Computed values

| Compound | Space group | System | Theory | Remark | Result |
|---|---|---|---|---|---|
| boron at a coherent Σ3 (111)[1-10] twin boundary in face-centered cubic copper | - | interstitial solute, areal density 3.01 nm⁻² | r2SCAN | the solute's site lies off the boundary plane | shortest boron-copper distance 1.94 Å; Bader charge of the B solute -0.26 e; normal expansion relative to the clean grain boundary 0.22 Å |
| low-density amorphous InGaZnO4 (4.75 g/cm³) | - | In atom (bonded to 5 O; 3.90 Å from the defect) at an O vacancy holding one H (charge -1; as H on metal; the missing O was bonded to 2 In and 1 Ga; nearest metals Ga at 1.9 Å, In at 2.0 Å, In at 2.2 Å, Zn at 3.3 Å and Zn at 3.4 Å) | HSE06 on r²SCAN geometries | such values missed their lab check, which had only other elements; a learned potential made the glass; the structure isn't a minimum in HSE06; metals trap two of the electrons, and in HSE06 such forms are almost never as stable as charge +1 | nuclear quadrupole interaction constant C_Q(¹¹⁵In) -264 MHz |
| 3C-SiC | - | chromium at the silicon position, neutral charge state, spin magnetic moment 2 μ_B | HSE06 | from a small supercell, whose images affect the defect strongly | direction-independent on-site spring constant k of chromium 22.4 eV/Å² |
| orthorhombic YPd | Cmcm, #63 | J ∥ [100] on (010), single crystal, Fuchs-Sondheimer-type diffuse surfaces with p = 0 | r²SCAN + a Boltzmann size-effect model | not checked against measurements; its bulk resistivity comes from a calculation that missed its lab check | resistivity at 295 K for a film thickness of 5 nm 21.2 μΩ cm; resistivity at 295 K for a film thickness of 10 nm 18.2 μΩ cm; resistivity at 295 K for a film thickness of 20 nm 16.7 μΩ cm |
| 6-atom antimony cluster supported on bare β-Mo2N(001) | - | lowest total energy among the structures sampled, no cluster-surface reaction | PBEsol | the same calculation in r2SCAN+rVV10 missed its lab check | E_b/n relative to isolated adatoms (positive = attractive) -0.49 eV; per-atom atomisation energy of the adsorbed cluster into gas-phase atoms, leaving the clean slab 4.43 eV; binding energy relative to separate adsorbed clusters of 4 and 2 atoms (positive if bound) 0.89 eV; binding energy relative to separate adsorbed clusters of 3 and 3 atoms (positive if bound) 0.72 eV |
| amorphous Al2O3 between TiN(001) electrodes with 5.2 more O per nm² | - | O atom (bonded to 2 Al at 1.73 to 1.75 Å with an angle of 145°; 4.1 Å into the amorphous Al2O3 from the electrode's outer plane) in a stack | r²SCAN ΔSCF | atoms' shifts narrowly missed their lab check; one small model of the interface; the stack has a lower, rebuilt form; the shift's zero is unsure by a few tenths of an eV | ΔBE(O 1s) vs. the mean in amorphous Al2O3 at 3–5.5 Å from the metal -1.10 eV |
| IrH(PF3)2 adsorbed on Al/Ir-terminated IrAl(110) | - | - | r²SCAN+rVV10//rev-vdW-DF2 | the same calculation in rev-vdW-DF2 missed its lab check | energy of formation from Ir(s), HF(g), PH3(g) and H2(g) -6.30 eV |
| reaction MnO(OH)2(g) + e⁻ → Mn(OH)2⁺(g) + O⁻(g) + e⁻ | - | - | B2GP-PLYP-D3(BJ)//ωB97X-D3(BJ) | not checked against measurements; spin-contaminated | thermodynamic threshold energy at 0 K 10.24 eV |
| bare TiN(100) | - | O atom (bonded to H and C; donating an H bond to N) of intact adsorbed EtCOOH, coverage 0.86 per nm² | r²SCAN ΔSCF on r²SCAN+rVV10 geometries | not checked against measurements; at best metastable, as a reacted form is lower; the hole is probably overscreened in this small cell | core-level O 1s binding-energy shift (relative to O bonded to H and C in gaseous EtCOOH, after adding the adsorbate-free surface's work function) -3.49 eV; final-state (screening) part of the O 1s shift (relative to O bonded to H and C in gaseous EtCOOH, after adding the adsorbate-free surface's work function) -3.24 eV |
| two-atom system of uncharged Mg and Ni in free space | - | lowest-energy state found, zero impact parameter, as a function of c.m. collision energy | scalar-relativistic r²SCAN | not checked against measurements | minimum interatomic separation R_min in a collision at 1 eV 1.785 Å; minimum interatomic separation R_min in a collision at 3 eV 1.600 Å; minimum interatomic separation R_min in a collision at 10 eV 1.346 Å; minimum interatomic separation R_min in a collision at 30 eV 1.108 Å; minimum interatomic separation R_min in a collision at 100 eV 0.868 Å; minimum interatomic separation R_min in a collision at 300 eV 0.647 Å |
| NMe3 adsorbed on bare Co(0001) | - | undissociated, 1.19 molecules/nm² | r²SCAN+rVV10 | - | Bader net charge on the adsorbed molecule or its fragments 0.03 e; change in work function on adsorption (ΔΦ) -1.32 eV; modulus of the adsorbate's Hirshfeld-projected spin magnetic moment 0.07 Bohr magnetons |
| gas-phase reaction ZnMe(NMe2) → Zn(NMe2) + Me | - | - | PBE0-D3(BJ) | - | initial-state Zn-C bond length for the ligand that is lost 1.910 Å; total Wiberg-Mayer bond order to the leaving ligand 0.64; relaxed bond stiffness (inverse compliance) of the bond being cleaved 242 N/m; atoms-in-molecules (AIM) charge on the leaving ligand in the reactant -0.36 e; unrelaxed electronic dissociation energy 359 kJ mol⁻¹ |
| Si(110) with a monolayer of H (one on each outermost Si atom) | - | etch step (*Si)(*SiH)2Si(OH) + H2O(g) + H2O(g) → (*SiH)2Si(OH)2 + *SiH + H2O(g) (H2O breaking the Si-Si back bond, with a second H2O as the proton's relay), 1.25 nm² supercell | transition-state theory on HSE06-D3(BJ)//r²SCAN+rVV10 with a CCSD(T) cluster correction | r2SCAN+rVV10 missed its lab check on barriers; a higher saddle may lie on the way | log10 of the elementary-step rate constant in s⁻¹ from the adsorbed state at T = 25 °C -19.6; log10 of the elementary-step rate constant in s⁻¹ from the adsorbed state at T = 250 °C -6.6; log10 of the elementary-step rate constant in s⁻¹ from the adsorbed state at T = 600 °C 0.2 |
| a 3-atom Cu cluster on β-Si3N4(10-10) with 4.5 NH2 and 4.5 NH per nm² | - | unreacted with the surface | r²SCAN+rVV10 | this method missed its lab check; may include a change of the surface itself | energy of the heaped or upright form less the flat-lying form -0.02 eV |
| amorphous ZrO2 on amorphous Al2O3 | - | O atom (bonded to 1 Al at 1.85 Å and 2 Zr at 2.04 to 2.15 Å; 2.9 Å from the defect's centre; 1.7 Å into the amorphous ZrO2 from the interface) at an O vacancy (charge 0; 3.1 Å into the amorphous ZrO2 from the interface) in a stack | r²SCAN ΔSCF on HSE06 geometries | atoms' shifts narrowly missed their lab check; one small model of the interface; includes a wider rearrangement of the stack | O 1s core-level shift relative to the same atom in the defect-free structure 0.26 eV |
| amorphous indium gallium zinc oxide with an atomic ratio of In:Ga:Zn = 4:2:3 | - | In atom (bonded to 5 O; 3.88 Å from the defect) at an O vacancy holding one H (charge -1; as H on metal; the missing O was bonded to 1 In, 1 Ga and 1 Zn; nearest metals Ga at 1.4 Å, In at 1.8 Å, Zn at 2.2 Å, In at 3.2 Å and Zn at 3.3 Å) | HSE06 on r²SCAN geometries | such values missed their lab check, which had only other elements; a learned potential made the glass; it may ionize in a larger cell; metals trap two of the electrons, and in HSE06 such forms are almost never as stable as charge +1; the sign means little, as η is near 1 | nuclear quadrupole interaction constant C_Q(¹¹⁵In) 226 MHz |
| initially clean Ge(100)-p(2×2) with buckled dimers after adsorption of 6.3 HCl molecules per nm² | - | removal of one surface atom as GeCl2(g), surface unit cell of 1.28 nm² | HSE06//r²SCAN+rVV10 | not checked against measurements; a rebuilt layer, which a real surface needn't reach; an upper bound | E_removal (easiest site found, any ligands from the surface) 0.51 eV |
| bare TaC(100) | - | surface Ta atom (bonded to 6 C; 2.3 Å below the surface's top heavy atom; one of 13 alike) | r²SCAN+rVV10 | - | Ta-C bond length (min) 2.17 Å; max. Ta-C bond distance 2.32 Å |
| two-atom system of uncharged B and Pd in free space | - | lowest-energy electronic solution found, classical scattering integral over the repulsive part of the pair potential, energy as E_CM | scalar-relativistic ωB97M-V | not checked against measurements | σ_m at 100 eV 2.28 Å²; σ_m at 300 eV 1.37 Å²; σ_m at 1000 eV 0.631 Å²; σ_m at 3000 eV 0.273 Å² |
| quartz (SiO2) | P3_221, #154 | germanium at the silicon position paired with germanium at the silicon position, charge -1, spin 1/2, about C1 symmetry, nucleus: O with 2 Ge at 1.72 to 1.92 Å, 1.92 Å from the atom with the most spin | PBEsol on HSE06 geometries | this charge is never the stable one; the sign means little, as η is near 1 | quadrupolar coupling constant χ of oxygen-17 5.88 MHz |
| Cd impurity at the (10-11) symmetric tilt boundary with [1-210] tilt axis in hexagonal close-packed Ti | - | solute at the Ti site with the most free volume, 1 atom per 0.78 nm² | r2SCAN | this method missed its lab check | E_seg relative to a substitutional site in bulk Ti (negative if bound) -0.08 eV |
| the gas-phase reaction Ni(dmamp)2 + H2O → Ni(OH)(dmamp) + Hdmamp | - | dmamp: 1-dimethylamino-2-methyl-2-propoxo | ωB97M-V//PBE0-D3(BJ) | not checked against measurements; the saddle lies below the separated products; a ground state's spin is unsure; spin-contaminated; the products need a change of spin; the barrier from the reactants' complex may be much higher | H_TS − ΣH(separated reactants) at 298 K, one step 31.9 kJ mol⁻¹; single-step activation free energy from separated reactants at 298 K and 1 bar 76 kJ mol⁻¹; single-step activation free energy from separated reactants at 500 K and 1 bar 107 kJ mol⁻¹; single-step activation free energy from separated reactants at 700 K and 1 bar 137 kJ mol⁻¹ |
| near-interfacial C_i defect in the SiO2-on-4H-SiC(11-20) structure | - | 0.9 Å into the 4H-SiC from interface 1, bonded to 1 C + 2 Si at charge +2, bonded to 1 C + 3 Si at charge -2 | HISS | one site in one model; the defect moves or rebonds away from this site; the same calculation in HSE06 missed its lab check | Fermi level above the 4H-SiC VBM at which charge states +2 and +1 have equal formation energy 0.04 eV |
| baddeleyite-type HfO2 | - | hafnium self-interstitial, total magnetic moment 1 μB for q = +3 and 0 μB for q = +2 | HSE06 + one-dimensional multiphonon theory | other routes probably dominate; such values missed their lab check badly, and real capture can be far faster | direct nonradiative multiphonon electron capture cross section at T = 300 K, initial charge state +3 9.7e-17 cm²; direct nonradiative multiphonon electron capture cross section at T = 150 K, initial charge state +3 6.8e-17 cm²; direct nonradiative multiphonon electron capture cross section at T = 450 K, initial charge state +3 2.1e-16 cm²; C_n (300 K, direct multiphonon capture, defect charge q = +3 before capture) 9.1e-10 cm³/s; activation energy of the electron capture cross-section near 300 K, charge state +3 0.04 eV |